According to r2SCAN, Bi solute at the CSL-matched Mo(110)‖Ru(0001) interface (most stable site, one solute atom per 1.05 nm², matched at 15:16 surface cells, rotated by 24.7°, Ru strained by 3% and 0.9%) (remark: an idealized interface, with no sites tried inside the Ru) has a minimum Bi-Ru distance from the solute of 2.57 angstrom, a minimum Bi-Mo distance from the solute of 2.78 angstrom, an atoms-in-molecules (AIM) charge of the Bi solute atom of -0.18 e and a volume of the Voronoi polyhedron around the Bi solute of 17.6 Å^3.